At the r²SCAN level, ScCuGa5 (space group P4/mmm) shows a g(E_F) of 0.35 per eV per atom. At the r²SCAN level, In2Pd7Sr3 (space group R-3m, No. 166) shows an elastic modulus c11 of 133 GPa, an elastic modulus c12 of 59.6 GPa, an elastic modulus c13 of 60.0 GPa, an elastic modulus c33 of 163 GPa, an elastic modulus c44 of 30.2 GPa and an elastic modulus c14 of 7.5 GPa. According to r²SCAN, Y2Ni2In (space group Cmmm) has a 400–700 nm absorption cross section per volume of a sphere in water in the small-particle limit of 19 μm²/μm³ and a 700–1350 nm absorption cross section per volume of a sphere in water in the small-particle limit of 6.1 μm²/μm³. At the r²SCAN level, Rh3YbC (space group Pm-3m, No. 221) shows a closest Rh–C contact distance of 2.07 Å and a closest Yb–Rh contact distance of 2.92 Å.